First-principles data

SevenNet-l3i5 (machine-learned potential) gives Al5N2PSbAs (space group Cm, monoclinic) a formation energy per atom of -0.49 eV atom⁻¹.

r²SCAN+D3(BJ)-ATM+SOC predicts that a neutral C interstitial in Pd6Sn2P (space group P31m, trigonal) (27-atom supercell) has a density of states N(E) averaged over approximately E_F ± 0.4 eV of 0.333 states/eV per atom.

MACE-MPA-0 (machine-learned potential) predicts that a neutral missing Yb atom in YbZn2As2 (space group P-3m1, trigonal) (30-atom supercell, referenced to the pure elements) has an E_f of 3.73 eV.

DFT (PBEsol) gives ordered HfTe0.75Se0.25 (space group C2, monoclinic) a formation energy per atom of -0.82 eV atom⁻¹.

DFT (LDA) predicts that Lu substituting for Cr in Cr (space group Im-3m) (1 in 32) has a substitution energy of 2.41 eV.

rVV10 predicts that a sheet of PdSnS4 (space group P2/m) (2 layers) has an ionization energy of 6.28 eV.

hybrid DFT (HSE06) predicts that a (100)-oriented slab of BaZrN2 (roughly 10 Å in thickness, outermost Ba sites occupied by Sr) has an ionization energy of 3.38 eV.

DFT (PBEsol) predicts that a (010)-oriented Pu surface (space group Fddd, orthorhombic) (film 12.4 angstroms in thickness) has a specific surface energy of 2.43 J m-2.

hybrid DFT (HSE06) gives C substituting for N (next to 2 Hf, 3 Sc and 1 Zr) in Sc4Hf3ZrN8 (space group R-3m) (1 in 16) a density of states N(E) averaged over approximately E_F ± 0.4 eV of 0.179 states/eV per atom.

SevenNet-0 (machine-learned potential) gives a neutral Pd-on-Ag antisite in PdAg2F6 (space group P-31m) (27-atom cell, from the pure elements) an E_f of 0.76 eV.

DFT (r2SCAN) gives a (110)-oriented ThIrBi surface (space group F-43m, cubic) (film 7.2 angstroms in thickness) (remark: doubtful) a work function Φ of 3.57 eV.

r²SCAN+rVV10 predicts that HfZrCS (space group R3m) has a formation energy per atom of -1.61 eV atom⁻¹.

HISS gives a (110)-oriented V5Mo3 surface (space group P4/mmm, tetragonal) (film 10.7 angstroms in thickness) a calculated E_g of 0.00 eV.

HISS gives a neutral S vacancy (next to 1 S and 1 V) in VSnS4 (space group P21/c) (24-atom cell) a net magnetic moment of the simulation cell (spin only) of 5.97 Bohr magnetons and a maximum local spin moment of 1.785 Bohr magnetons.

PET-OMat-S (machine-learned potential) gives CeY2Cd9 (space group Immm) a formation energy per atom of -0.26 eV atom⁻¹.

HSE03 gives Hf2Nb2CN2 (space group Imm2, orthorhombic) a density of states N(E) averaged over approximately E_F ± 0.2 eV of 0.293 states/eV per atom.